First-principles data

r²SCAN + spin-orbit coupling predicts that sulfospurrite (Ca5Si2O8(SO4)) has a SOC-induced valence-band spin splitting of 0.00 meV, a k-linear spin-splitting coefficient of the valence band of 0.00 eV Å, an energy separation of the spin-split conduction bands of 0.00 meV and a k-linear conduction-band spin-splitting coefficient of 0.00 eV Å.
r²SCAN + spin-orbit coupling predicts that orthorhombic Ba2HfO4 (Pbam) has a SOC-induced valence-band spin splitting of 0.00 meV, a k-linear spin-splitting coefficient of the valence band of 0.00 eV Å, an energy separation of the spin-split conduction bands of 0.00 meV and a k-linear conduction-band spin-splitting coefficient of 0.00 eV Å.